Computed values

1. hydroxylated wurtzite ZnO(0001), with 5.6 bridging OH per nm², intact adsorbed EtOH, coverage 0.92 per nm²: r2SCAN on r2SCAN+rVV10 geometries (remark: the slab has an unscreened polarization field; at best metastable, as a reacted form is lower; a bond of the surface opens) adsorption-induced vacuum level shift ΔE_vac (relative to the surface without adsorbate) 0.88 eV
2. OH-terminated m-HfO2(-111) (terminal OH: 2.3 nm⁻², bridging OH: 2.3 nm⁻²), adsorbed product of the step O-SiMe2(NMe2)* + H2O → O-SiMe2(OH)* + HNMe2 (earlier: SiMe2(NMe2)2 binds at O-H and loses NMe2 as HNMe2), θ = 0.76 nm⁻²: r2SCAN on r2SCAN+rVV10 geometries (remark: the product may have lower forms) adsorption-induced vacuum level shift ΔE_vac (relative to the surface without adsorbate) -0.43 eV